Computed values

| crystal | system | functional | remark | result |
|---|---|---|---|---|
| amorphous InGaZnO4 of low density (4.75 g/cm³) | O atom (bonded to 2 In and 2 Zn; 2.95 Å from the defect) at an O vacancy holding one H (charge -1; as H on metal; the missing O was bonded to 2 In, 1 Ga and 1 Zn; nearest metals Ga at 1.7 Å, Zn at 2.6 Å, In at 2.6 Å, In at 3.0 Å and Zn at 3.4 Å) | r2SCAN | such values missed their lab check; a learned potential made the glass; it may ionize in a larger cell; metals trap two of the electrons, and in HSE06 such forms are almost never as stable as charge +1; includes a lasting rearrangement of the glass | ¹⁷O quadrupolar coupling constant C_Q 2.48 MHz; quadrupolar asymmetry parameter ηQ 0.43 |
| a-InGaZnO (In:Ga:Zn = 2:2:1) | O atom (bonded to 2 In and 1 Zn; 3.73 Å from the defect) at interstitial H (charge -1; as a hydroxyl; nearest metals Ga at 2.3 Å, Ga at 2.8 Å, In at 2.9 Å, Zn at 2.9 Å and In at 3.3 Å) | LAK on r²SCAN geometries | such values missed their lab check; a learned potential made the glass; metals trap two of the electrons, and in HSE06 such forms are almost never as stable as charge +1; includes a lasting rearrangement of the glass | ¹⁷O quadrupolar coupling constant C_Q 4.78 MHz |
| glassy Ga2O3 | O atom (bonded to 4 Ga at 1.93 to 2.06 Å), defect-free quenched configuration #4 | r²SCAN with semicore states | such values missed their lab check; a learned potential made the glass; the sign means little, as η is near 1 | ¹⁷O quadrupolar coupling constant C_Q -1.85 MHz |
| a-InGaZnO (In:Ga:Zn = 3:1:2) | O atom (bonded to 1 In and 3 Zn at 1.92 to 2.14 Å), defect-free quenched configuration #3 | r2SCAN | such values missed their lab check; a learned potential made the glass | ¹⁷O quadrupolar coupling constant C_Q 1.87 MHz; quadrupolar asymmetry parameter ηQ 0.64 |
| a-InGaZnO (In:Ga:Zn = 5:1:3) | O atom (bonded to 1 In, 1 Ga and 1 Zn; 3.51 Å from the defect) at an O vacancy (charge +2; the missing O was bonded to 4 In; nearest metals In at 2.1 Å, In at 2.4 Å, In at 2.5 Å, In at 2.6 Å and Zn at 3.7 Å) | LAK on r²SCAN geometries | such values missed their lab check; a learned potential made the glass | ¹⁷O quadrupolar coupling constant C_Q 4.99 MHz |
| amorphous In-Ga-Zn oxide (In:Ga:Zn = 10:1:1) | O atom (bonded to 2 In and 1 Zn; 2.75 Å from the defect) at interstitial H (charge -1; as H on metal; nearest metals In at 1.8 Å, In at 2.1 Å, In at 2.9 Å, In at 2.9 Å and In at 3.2 Å) | HSE06 on r²SCAN geometries | such values missed their lab check; a learned potential made the glass; usually not the lowest form at this charge | ¹⁷O quadrupolar coupling constant C_Q 4.85 MHz |
| amorphous In-Ga-O with In:Ga = 1:2 | O atom (bonded to 1 In and 2 Ga; 2.91 Å from the defect) at an O vacancy holding two H (charge +2; as one H on metal and a hydroxyl; the missing O was bonded to 4 Ga; nearest metals Ga at 1.8 Å, Ga at 2.0 Å, Ga at 2.2 Å, Ga at 2.2 Å and Ga at 3.3 Å) | HSE06 on r²SCAN geometries | such values missed their lab check; a learned potential made the glass | ¹⁷O quadrupolar coupling constant C_Q 5.76 MHz |
| a-InGaZnO (In:Ga:Zn = 2:1:2) | O atom (neighbours Zn at 1.96 Å (which has 4 O), In at 2.08 Å (5 O), In at 2.09 Å (6 O); 3.01 Å from the defect) at an O vacancy (charge 0; the missing O was bonded to 1 In and 2 Ga; nearest metals Ga at 1.6 Å, Ga at 1.6 Å, In at 2.7 Å, Ga at 3.2 Å and Zn at 3.3 Å) | LAK on r²SCAN geometries | such values missed their lab check; a learned potential made the glass | ¹⁷O quadrupolar coupling constant C_Q 4.62 MHz; quadrupolar asymmetry parameter ηQ 0.32 |
| a-InGaZnO (In:Ga:Zn = 2:1:1) | O atom (bonded to 2 In and 2 Zn at 1.89 to 2.29 Å), defect-free quenched configuration #5 | r2SCAN | such values missed their lab check; a learned potential made the glass | ¹⁷O quadrupolar coupling constant C_Q 2.64 MHz; quadrupolar asymmetry parameter ηQ 0.12 |
| amorphous In-Ga oxide (In:Ga = 3:1) | O atom (bonded to 3 In and 1 Ga; 3.90 Å from the defect) at interstitial H (charge -1; as H on metal; nearest metals Ga at 1.5 Å, Ga at 3.0 Å, In at 3.0 Å, Ga at 3.1 Å and Ga at 3.2 Å) | r2SCAN | such values missed their lab check; a learned potential made the glass; usually not the lowest form at this charge | ¹⁷O quadrupolar coupling constant C_Q 1.78 MHz; quadrupolar asymmetry parameter ηQ 0.89 |
| a-InGaZnO (In:Ga:Zn = 4:2:3) | O atom (bonded to 1 In, 1 Ga and 1 Zn; 3.19 Å from the defect) at an O vacancy (charge 0; the missing O was bonded to 3 In and 1 Zn; nearest metals In at 1.9 Å, In at 2.2 Å, Zn at 2.3 Å, In at 2.3 Å and Zn at 3.2 Å) | r2SCAN | such values missed their lab check; a learned potential made the glass; it may ionize in a larger cell | ¹⁷O quadrupolar coupling constant C_Q 5.18 MHz; quadrupolar asymmetry parameter ηQ 0.50 |
| amorphous In-Zn-O with In:Zn = 1:1 | O atom (bonded to 3 In and 1 Zn at 2.07 to 2.20 Å), defect-free quenched configuration #3 | LAK on r²SCAN geometries | such values missed their lab check; a learned potential made the glass; the sign means little, as η is near 1 | ¹⁷O quadrupolar coupling constant C_Q 1.16 MHz |
| a-InGaZnO (In:Ga:Zn = 1:4:1) | O atom (bonded to 2 Ga and 1 Zn; 3.52 Å from the defect) at interstitial H (charge -1; as H on metal; nearest metals Ga at 1.6 Å, Ga at 1.7 Å, Ga at 2.9 Å, Ga at 3.1 Å and Ga at 3.2 Å) | LAK on r²SCAN geometries | such values missed their lab check; a learned potential made the glass; usually not the lowest form at this charge; the sign means little, as η is near 1 | ¹⁷O quadrupolar coupling constant C_Q -4.55 MHz |
| a-InGaZnO (In:Ga:Zn = 1:1:2) | O atom (bonded to 1 In and 3 Zn; 3.28 Å from the defect) at an O vacancy (charge 0; the missing O was bonded to 2 In and 2 Zn; nearest metals Zn at 1.7 Å, In at 2.0 Å, In at 2.1 Å, Zn at 2.4 Å and In at 3.2 Å) | r2SCAN | such values missed their lab check; a learned potential made the glass | ¹⁷O quadrupolar coupling constant C_Q 3.01 MHz; quadrupolar asymmetry parameter ηQ 0.56 |
| a-InGaZnO (In:Ga:Zn = 1:1:4) | O atom (bonded to 2 In and 2 Zn at 1.96 to 2.19 Å), defect-free quenched configuration #3 | r²SCAN with semicore states | such values missed their lab check; a learned potential made the glass | ¹⁷O quadrupolar coupling constant C_Q -2.51 MHz |
| a-InGaZnO (In:Ga:Zn = 1:3:6) | O atom (bonded to 1 Ga and 3 Zn at 1.91 to 2.23 Å), defect-free quenched configuration #2 | HSE06 on r²SCAN geometries | such values missed their lab check; a learned potential made the glass | ¹⁷O quadrupolar coupling constant C_Q 1.50 MHz |